Simulation summary

AuGa2PdSr in #129; r2SCAN; absorption of a small sphere in water (400 to 700 nm): 30 μm²/μm³; absorption of a small sphere in water (700 to 1350 nm): 3.9 μm²/μm³
BaCaMgSn2 in #119; r2SCAN; absorption of a small sphere in water (400 to 700 nm): 13 μm²/μm³; absorption of a small sphere in water (700 to 1350 nm): 4.3 μm²/μm³